{"compound": "bare (100) face of TiN", "system": "surface Ti atom (bonded to 5 N, and to F of the adsorbate; 0.2 Å above the adsorbate-free surface's top heavy atom) beside the adsorbed product of the step MoF6 → MoF5* + F*, coverage 0.86 × 10¹⁴ cm⁻²", "method": "r2SCAN ΔSCF on r2SCAN+rVV10 geometries", "remark": "its lab check passed, but had no case like this; the program warned about the relaxation's electronic state; may be in another magnetic state; its calibration, in a metal, may not carry over; the product may have lower forms; may include a change of magnetic state", "Ti 2p3/2 core-level binding energy (CLBE, Fermi-level reference, aligned to one measured peak) [eV]": 454.48}
{"compound": "bare C54-TiSi2(001)", "system": "surface Ti atom (bonded to 8 Si, and to C of the adsorbate; level with the adsorbate-free surface's top heavy atom) beside intact adsorbed W(CO)6, coverage 0.64 per nm²", "method": "RPBE ΔSCF on r2SCAN+rVV10 geometries", "remark": "its lab check passed, but had no case like this; the thin slab distorts; the surface is metastable, as it has a lower form; its calibration, in a metal, may not carry over; at best metastable, as a reacted form is lower", "Ti 2p3/2 core-level binding energy (CLBE, Fermi-level reference, aligned to one measured peak) [eV]": 453.87}